Calculated properties

1. interstitial O in amorphous In-Ga-Zn oxide (In:Ga:Zn = 1:3:6), at a site where it rests at charge 0 as a peroxide ion, with O bonded to Ga at 1.95 Å, Zn at 2.00 Å, Zn at 2.23 Å, and O bonded to In at 2.31 Å, In at 2.36 Å, Fermi level at the conduction band minimum, against ½O2: HSE06 (relaxed in HSE06) (remark: a learned potential made the glass; not checked against measurements, and a related check on crystals missed; one site in one model) defect formation energy, q = 0 1.18 eV, defect formation energy, q = -1 0.35 eV
2. 4H-SiC(0001), with one H on each top Si atom, after adsorbing 24.4 O per nm², lateral cell area of 0.98 nm²: r²SCAN+rVV10 (remark: a rebuilt layer, which a real surface needn't reach; on the hexagonally stacked one of this polytype's two terraces) mean net Bader charge before modification, lifted surface Si atoms bonded to 3 added O atoms 2.87 e, mean q$_{Bader}$(Si) after modification, lifted surface Si bonded to 3 added O atoms 3.25 e